Compound; Space group; Theory; Result; expt.
Y2ZrRh3; P-3m1, #164; r2SCAN; "electrons per atom (filled shells, Y 4d) 2.0; band centre from the Fermi level (filled shells, Y 4d) -2.80 eV; electrons per atom (filled shells, Zr 4d) 2.8; band centre from the Fermi level (filled shells, Zr 4d) -2.79 eV; electrons per atom (filled shells, Rh 4d) 8.4; band centre from the Fermi level (filled shells, Rh 4d) -2.76 eV"; -
cobalt sulphate (CoSO4); Pnma, #62; HSE06; sizes of the largest moments within atomic spheres (Co) 2.62 μB; ordered moment = 3.84 μB (β, for Co, 4.2 K, neutron diffraction)
YFe2Al2C; P4/mmm; r2SCAN; mean spins with what they induce (Fe) 1.72 μB; -
Rh4Cu3Ge; I4/mmm, #139; r2SCAN; mean spins with what they induce (Rh) 0.44 μB; -
Ag3AuZn4; I4/mmm, #139; r2SCAN; "unscreened plasma energy of free electrons 8.93 eV; least unscreened plasma energy over polarisations 8.83 eV; lowest plasmon 10.26 eV; plasmonic quality −ε1/ε2 at 633 nm 1.5; sunlight absorbed by an opaque piece 17 %; daylight through a 10 nm film 35 %"; -
RbTlS4; P1, #1; r2SCAN+rVV10 shifted to the HSE06 gap; "refractive index at long wavelengths 2.35; electronic permittivity 5.54; refractive index at 589 nm 2.60; birefringence at long wavelengths 0.326; birefringence at 589 nm 0.419; onset of direct absorption at 1 per μm 2.60 eV"; -
NaLi2AcBi2; P-3m1, #164; HSE06; "calculated least direct gap 1.38 eV; calculated band gap with spin-orbit coupling 0.11 eV; calculated least direct gap with spin-orbit coupling 0.86 eV"; -
CsRb2SbSe4; I-4, #82; HSE06; "calculated least direct gap 2.66 eV; calculated band gap with spin-orbit coupling 2.61 eV; calculated least direct gap with spin-orbit coupling 2.61 eV"; -
CaPd9In2; P4/mmm, #123; r2SCAN; "states at the Fermi level per eV per atom of its element (Ca 3d) 0.21; states at the Fermi level per eV per atom of its element (Pd 4d) 0.77; states at the Fermi level per eV per atom of its element (In 5s) 0.21; states at the Fermi level per eV per atom of its element (In 5p) 0.13"; -
K4CaNp3O12; Im-3m, #229; r2SCAN+U; largest spin moment within a sphere 0.98 μB; -
Sr2YCu4O8; Cmmm, #65; r2SCAN; "states at the Fermi level per eV per atom of its element (Sr 4d) 0.011; states at the Fermi level per eV per atom of its element (Y 4d) 0.008; states at the Fermi level per eV per atom of its element (Cu 3d) 0.29; states at the Fermi level per eV per atom of its element (O 2p) 0.14"; -
Ca4C3S; R3m, #160; r2SCAN+rVV10; bulk modulus 50 GPa; -
Rb2Np2S5; Cmce, #64; r2SCAN+rVV10; "plasma frequency 0.33 eV; rms Fermi velocity 1.92 ×10⁵ m/s; resistivity times mean free path 937 ×10⁻¹⁶ Ω m²; lowest plasma frequency 0.02 eV; highest plasma frequency 0.41 eV; resistivity times mean free path along best axis 624 ×10⁻¹⁶ Ω m²"; -
La5Fe2; C2/c, #15; r2SCAN; "elastic constant (C11) 56.2 GPa; elastic constant (C12) 21.4 GPa; elastic constant (C13) 18.7 GPa; elastic constant (C22) 45.1 GPa; elastic constant (C23) 21.7 GPa; elastic constant (C33) 46.0 GPa"; -
Y2NiPt; Amm2, #38; r2SCAN; "elastic constant (C11) 119 GPa; elastic constant (C12) 90.3 GPa; elastic constant (C13) 93.4 GPa; elastic constant (C22) 114 GPa; elastic constant (C23) 65.1 GPa; elastic constant (C33) 135 GPa"; -
Sc2HfRh3Ge3; Amm2, #38; r2SCAN; "colour CIELAB (L*) 73; colour CIELAB (a*) 2; colour CIELAB (b*) -3; colour CIELAB (C*) 3"; -